Computed values

r2SCAN-D4/SMD//B3LYP-D4 with no outer waters gives the aqueous equilibrium [As(OH)3] + C2H2O4 ⇌ [As(C2O4)(OH)] + 2 H2O (ligand, in any protonation state: oxalate) (remark: not checked against measurements, and ωB97M-V/SMD's mean absolute error on binding constants is 8.1 log units) a log_10 K (25 °C) of -0.8.
r2SCAN+rVV10 predicts that the reaction O-H* + HfCl4 → O-HfCl3* + HCl at a full inhibitor layer of aniline (bound by aniline + OH* → C6H6N* + H2O; 4.3 per nm²) on amorphous InGaZnO₄ with 6.9 OH per 100 Å² of surface (1.16 nm² cell) (remark: not checked against measurements; from a constrained structure, not a true saddle; one patch of a glass that a learned potential made; the slab has a lower form; the top may be a constrained point on the way into the layer) has a transition-state energy relative to the separated reactants of 0.94 eV, a reaction barrier from the adsorbed state of 1.50 eV and a change in transition-state energy due to the inhibitor (inhibited − uninhibited, most favorable site on each) of 2.76 eV.
HSE06 hybrid DFT gives the tin–vacancy pair moving on the aluminum sublattice in 2H-AlN (path: the lowest for long-range travel within one plane, charge -2) (remark: a rival form or path lies close; not checked against measurements) a lowest principal component of the activation elastic dipole tensor, transition state minus the orientation average of the ground state (positive if the crystal expands) of -10.9 eV, a middle eigenvalue of ΔP = P_saddle − ⟨P_ground state⟩, with ⟨ ⟩ the average over orientations (positive for lattice expansion) of 1.9 eV and a maximum eigenvalue of the elastic dipole difference P_saddle − ⟨Pgs⟩, with ⟨ ⟩ the average over orientations (positive = expansive) of 9.2 eV.
rev-vdW-DF2 predicts that the reaction Ru(cymene)* + O* → Ru(cyclo[C(C(CH3)2)CHCHC(CH3)CHCH])* + OH* on Ru(10-11) (cymene: p-cymene) (remark: this method puts whole depositions too far uphill) has a ΔE of reaction with adsorbates at infinite separation of -0.10 eV.